tetragonal Sc2Ba3O5I2 (space group I4/mmm, No. 139) was studied in r²SCAN+rVV10, where its hole self-trapping energy equals 0.31 eV and its depth of the self-trapped hole's level equals 1.13 eV.

wurtzite lithium chloride was studied in r²SCAN, where its hole self-trapping energy equals 1.10 eV and its depth of the self-trapped hole's level equals 3.11 eV.

Within r²SCAN, Na3Sc2O4F (space group R-3m) is found to have a hole self-trapping energy of 0.44 eV and a depth of the self-trapped hole's level of 1.52 eV.

Within r²SCAN, tetragonal KRb2CsF4 (space group P4/mmm, No. 123) is found to have a hole self-trapping energy of 0.95 eV and a depth of the self-trapped hole's level of 2.57 eV.

Within r²SCAN, monoclinic LiRbF2 (space group C2/c, No. 15) is found to have a hole self-trapping energy of 1.78 eV and a depth of the self-trapped hole's level of 4.52 eV.

orthorhombic potassium hexafluoroplatinate (space group Pnma, No. 62) was studied in r²SCAN+rVV10, where its hole self-trapping energy equals 1.12 eV and its depth of the self-trapped hole's level equals 2.35 eV.

rhombohedral AuRbF6 (space group R-3, No. 148) was studied in r²SCAN, where its hole self-trapping energy equals 0.54 eV and its depth of the self-trapped hole's level equals 1.34 eV.

orthorhombic lithium oxide bromide (space group Cmcm, No. 63) was studied in r²SCAN+rVV10, where its hole self-trapping energy equals 0.88 eV and its depth of the self-trapped hole's level equals 2.32 eV.

Within r²SCAN, monoclinic LiAuI4O12 (space group C2, No. 5) is found to have a hole self-trapping energy of 0.61 eV and a depth of the self-trapped hole's level of 1.76 eV.

monoclinic lanthanum oxysulphate (space group C2/c, No. 15) was studied in r²SCAN, where its hole self-trapping energy equals 0.76 eV and its depth of the self-trapped hole's level equals 2.13 eV.

Within r²SCAN, PbAs2O6 (space group P63/mcm) (remark: no self-trapped carrier was found) is found to have a hole self-trapping energy of 0.00 eV.

AlO(OH) (space group Cmc21) was studied in r²SCAN+rVV10, where its hole self-trapping energy equals 0.70 eV and its depth of the self-trapped hole's level equals 2.91 eV.